Relaxed structures from a DFT study of an ordered monolayer of the thiol C2H6S (R-SH → RS* + H*, R = ethyl, H* on a surface anion) on bare monoclinic HfO2(-111)

They can include metastable forms, forms that only their symmetry keeps from distorting, and reference structures, such as a clean host or a free molecule. Many lattices were held, and may come from another functional. Learned potentials proposed many of the starting structures, and made any amorphous part.

A slab (2 C, 6 H, 12 Hf, 24 O and 1 S atoms), relaxed in rev-vdW-DF2 with the first 12 atoms held:
45
Lattice="6.2653 3.6776 0 -5.6051 3.6776 0 0 0 30" pbc="T T F"
O -3.946 3.174 1
O 4.985 4.093 1.448
O -1.22 4.177 1.553
Hf -2.428 2.306 1.904
O 2.559 4.306 1.949
O 1.771 1.988 2.135
Hf 3.791 2.556 2.16
Hf 0.645 3.773 2.445
Hf -5.026 3.994 2.425
O 0.221 5.776 2.943
O -0.571 2.208 3.154
O -3.358 3.061 3.492
O 3.729 2.909 4.131
O 1.035 3.84 4.499
O 0.233 0.279 4.734
Hf -0.114 5.701 5.038
O -1.388 4.101 5.211
Hf -0.28 2.255 5.286
Hf -3.345 3.499 5.488
O -2.21 1.677 5.58
Hf 2.764 3.792 5.76
O 1.783 1.825 6.072
O 1.627 5.605 6.254
O 4.49 2.877 6.62
O -0.207 2.748 7.316
O -2.991 3.576 7.633
O 2.437 3.693 7.876
Hf 1.508 1.724 8.216
O 0.233 0.153 8.447
Hf 2.051 5.688 8.513
Hf 4.515 3.23 8.578
Hf -1.244 3.504 8.843
O 0.088 5.117 8.791
O -2.145 1.56 9.063
O -2.332 5.36 9.309
O 0.419 2.603 9.889
H 0.955 3.172 10.48
H -0.128 0.44 11
S 2.234 6.074 10.987
H -0.175 6.152 11.207
C 0.644 6.83 11.522
C 0.584 7.041 13.03
H 5.23 3.827 13.313
H -4.868 4.027 13.361
H 0.683 6.088 13.57
